DFT results

WOF* → WO* + F* on the Si-terminated tetragonal WSi2(112) surface; RPBE//rev-vdW-DF2; Ea from the adsorbed reactant 0.95 eV
elementary step SiCl3N(C(CH3)(NCH3))(CH3)* → SiCl2N(C(CH3)(NCH3))(CH3)* + Cl* on NiSi(111) with mixed Ni/Si termination; r2SCAN+rVV10//rev-vdW-DF2 (remark: the same calculation in rev-vdW-DF2 missed its lab check; a lower, chelated state may have been missed); Ea from the adsorbed reactant 0.90 eV
CH3N(CH)CH3* dissociation to CH3N(C)CH3* + H* at the (0001) surface of ruthenium; rev-vdW-DF2 (remark: this method missed its lab check); Ea from the adsorbed reactant 0.06 eV
loss of one H atom from adsorbed SiHF2 to the surface, forming SiF2* and H*, on Si-terminated TiSi2 (C54) (111); optB88-vdW//rev-vdW-DF2 (remark: the same calculation in rev-vdW-DF2 missed its lab check); Ea from the adsorbed reactant 0.28 eV
CH3CCCCH2* dissociation to CH3CCCCH* + H* at the (110) surface of molybdenum; r2SCAN+rVV10//rev-vdW-DF2 (remark: the same calculation in rev-vdW-DF2 missed its lab check); Ea from the adsorbed reactant 0.34 eV
CF3C(O)CC(CF3)O* dissociation to CF2C(O)CC(CF3)O* + F* at the (211) surface of iridium; optB88-vdW//rev-vdW-DF2 (remark: the same calculation in rev-vdW-DF2 missed its lab check); Ea from the adsorbed reactant 0.84 eV
reaction Cu(P(CH3)3)(acac)* → Cu(CH3C(O)CHC(CH2)O)(P(CH3)3)* + H* on Al-terminated θ-CuAl2(001), acac: acetylacetonate; RPBE//rev-vdW-DF2 (remark: a bond is so stretched that an adsorbate may be little more than its pieces; a reactant or product has no intact minimum); Ea from the adsorbed reactant 1.77 eV
surface reaction CNH2_ads → NH2_ads + C_ads at the Al/Ni-terminated (110) surface of NiAl; rev-vdW-DF2 (remark: this method missed its lab check); Ea from the adsorbed reactant 0.73 eV